Within HSE06 hybrid DFT, Ca2ScAg4Ge3 (P-4m2) is found to have a calculated band gap of 0.00 eV. Within mBEEF, a film, in (110) orientation, of TiPt2Al (thickness ≈ 8 Å, Sn substituted for the outermost Al) is found to have a calculated band gap of 0.00 eV. The (101) surface of Rh4PtGa5 (P4/mmm, tetragonal) (film thickness 8.6 Å) was studied in DFT (PBEsol), where its calculated band gap equals 0.00 eV. An isolated sheet of Ge8S3Se3Te2 (Cm, monoclinic) (layer number N = 1) was studied in DFT-LDA, where its calculated band gap equals 1.03 eV. Ta8V8Fe5Co3 (P422, tetragonal) was studied in r2SCAN+rVV10, where its calculated band gap equals 0.00 eV. The (010) surface of MnPdTe4 (C2/m) (8.0 Å film) was studied in HSE06 hybrid DFT, where its calculated band gap equals 0.00 eV. MgTaVO6 (Cm, monoclinic) was studied in HSE06 hybrid DFT, where its calculated band gap equals 3.88 eV. The (110) surface of IrRhIn2 (Fm-3m, cubic) (film thickness 11.3 Å) was studied in r2SCAN meta-GGA, where its calculated band gap equals 0.00 eV. The (100) surface of Nb2WMo4 (Fmm2, orthorhombic) (film thickness 7.9 Å) was studied in DFT (PBEsol), where its calculated band gap equals 0.00 eV. The (100) surface of Sr2Pd (I4/mcm, tetragonal) (film thickness 11.1 Å) was studied in HSE06 hybrid DFT, where its calculated band gap equals 0.00 eV. Within HISS, CaMg2Rh (Pnma, orthorhombic) is found to have a calculated band gap of 0.00 eV. The (001) surface of Ca2BiF (P2_1/c, monoclinic) (film thickness 6.9 Å) was studied in r2SCAN meta-GGA, where its calculated band gap equals 1.32 eV.